First-principles data

formula	case	method	remark	reaction energy for separately adsorbed reactants and products [eV]
reaction cyclo[CH2CH2CH2CHCHCH]* → chd* + H* on Al-terminated Al3Ti(110)	chd: 1,3-cyclohexadiene	r²SCAN+rVV10//rev-vdW-DF2	not checked against measurements	0.74